Calculated properties

Crystal, Space group, System, Method, Result
Y₂ZnMnO₆ (yttrium zinc manganese oxide), P2₁/c, 300 K, r2SCAN+U, median free path (heat carriers) 37 nm; median speed (heat carriers) 3.5 km/s; median lifetime (heat carriers) 8.1 ps
Al₆Ge₅ (aluminum germanide), R-3c, -, r²SCAN, mean static permittivity 37.6; mean polar phonon 20 meV; mean phonon 25 meV